| Formula | Space group | Case | Functional | Remark | Result |
|---|---|---|---|---|---|
| Σ5 (310)[001] symmetric tilt boundary in fcc Cu containing interstitial B | - | uniaxial tensile strain along the GB normal at 0 K with fixed transverse dimensions, one boron atom per 0.20 nm² of GB, bicrystal of 40 sites, 3.6 Å wide at its narrowest, 12 Å between GBs | RPBE | not checked against measurements; usually a few % past an instability | ideal tensile strength (the highest normal stress) 14.3 GPa |
| Ru | P63/mmc | ordered alloy with Si on 1 of 16 Ru sites, neutral Ru15Si cell of symmetry P-6m2, in tension along [0001], other stresses relaxed | r2SCAN | not checked against measurements; run without spin, though a magnetic state lies lower at the highest stress; earlier instabilities weren't tested; the pure host has one before its peak | ideal tensile strength (first peak of the true stress) 36.6 GPa; engineering tensile strain at the peak stress 11.2 %; change in the ideal tensile strength from the pure host's -19.6 % |